DFT results

a single Cr adatom on Rh(100) by r2SCAN+rVV10 (remark: the program warned about an electronic state; functionals disagree on its spin) → shortest distance to an Rh atom at the most stable adsorption site 2.53 angstrom, height above the topmost atom of the clean surface at the most stable adsorption site 1.70 angstrom, Bader charge q in the most favorable site 0.76 e, adatom spin moment magnitude (Hirshfeld) at the preferred adsorption site 3.76 μ_B